Calculated properties

Crystal	Symmetry	Case	Theory	Remark	Result	measured
Sc6Sb3AsSe2	C2/m	neutral Sc vacancy (site 2 of 2), 36-atom cell	MGGAC	-	density of states within about 0.4 eV of the Fermi level 0.247 states/eV per atom	-
Hf4AuGeN2	No. 187	neutral Ge-site vacancy, 32-atom cell, from the pure elements	r2SCAN	doubtful	defect formation energy 1.95 eV	-
Ni6SnTe2	No. 107	(100) surface, 5.6 Å film	PBEsol	-	density of states within about 0.2 eV of the Fermi level 0.872 states/eV per atom	-
ZnO	No. 87	-	vdW-DF2	doubtful: it includes the strain energy of another functional's geometry	energy of formation -1.57 eV per atom	ZnO (hexagonal, P63mc): formation enthalpy = -348 kJ/mol (293 K)
Co3Si	No. 194	Cu substituting for Co, 1 in 18	HSE06	-	density of states within about 0.4 eV of the Fermi level 0.435 states/eV per atom	-
Cd3ZnTeSe3	No. 8	-	Stillinger-Weber (force field)	-	transverse speed of sound in a polycrystal 2.249 km/s; elastic Debye temperature 246.1 K	-
NbTeSe	No. 8	-	r2SCAN+D3(BJ)	-	density 6.686 g/cm³; mean distance to the nearest neighbour 2.661 Å; lattice constant a 6.167 Å; lattice constant b 10.66 Å; lattice constant c 7.020 Å; β of the conventional cell 104.9 °	-
MgScGaSe4	No. 16	-	SevenNet-0 (machine-learned potential)	-	bulk modulus 32 GPa	-
Zr2AuAg	P4mm	neutral Zr-on-Ag antisite, 32-atom cell	HSE06	-	density of states within about 0.4 eV of the Fermi level 0.518 states/eV per atom	-
Y3MoC3	Cmcm	La substituting for Y (site 1 of 2), 8.33% La	r2SCAN	-	density of states within about 0.4 eV of the Fermi level 0.389 states/eV per atom	-
Ga2AlAsTe3	No. 8	-	MS0	-	mean electron mass 0.13 electron masses	-
InSeO3F	No. 2	(100) surface, 8.2 Å film	HSE06	-	calculated band gap 4.65 eV	-
Sc2SbBi	Pbcm	(010) surface, 10.8 Å film	optB86b-vdW	-	density of states within about 0.2 eV of the Fermi level 0.221 states/eV per atom	-
gamma-Y2Si2O7	P21/c	Ge substituting for Si, 1 in 8	HSE06	-	calculated widest gap near the Fermi level 6.639 eV; calculated gap between filled and empty levels 6.639 eV	-
La2AgSi3	No. 187	(11-20) surface, 8.4 Å film	r2SCAN	doubtful	density of states within about 0.2 eV of the Fermi level 0.613 states/eV per atom	-
Zn7S6Se	No. 44	-	HSE06	-	calculated widest gap near the Fermi level 3.019 eV; calculated gap between filled and empty levels 3.019 eV	-
Ti5Co	No. 194	neutral Ti-site vacancy (12-fold site), 36-atom cell	r2SCAN	-	mean outward shift of the defect site's first shell of neighbours -0.230 Å; largest shift of a host atom 1.426 Å	-
Sr2Sc2O5	No. 12	(010) surface, 8.2 Å film	r2SCAN+rVV10	-	calculated band gap 3.24 eV	-
FeCo5	No. 189	(10-10) surface, 3.7 Å film	PBEsol	doubtful	spin polarisation near the Fermi level -66.45 %	-
Cr2TaNbC4	R-3m	Zr substituting for Nb, 1 in 4	HSE06	doubtful: the cells may differ in a second way, such as a distortion that only some of them made, so their differences needn't come from the stated change	net spin moment of the cell 20.81 μB	-
In2Al5P5As2	No. 160	neutral Al-site vacancy (site 5 of 5), 42-atom cell	r2SCAN	-	mean outward shift of the defect site's first shell of neighbours 0.086 Å; largest shift of a host atom 0.112 Å	-
VWMoMn	No. 216	neutral vanadium-on-Mn antisite, 32-atom cell, from the pure elements	PBEsol	doubtful: the cells may be in different spin or electronic states, so their differences needn't come from the stated change	defect formation energy -0.18 eV	-
Pt4Ni4Ge5Si3	Cm	-	r2SCAN	-	lattice constant a 10.85 Å; lattice constant b 7.113 Å; lattice constant c 5.991 Å	-
In3GaP3As	No. 38	neutral Ga-on-As antisite, 32-atom cell	HLE16	-	largest spin moment on one atom 0.399 μB	-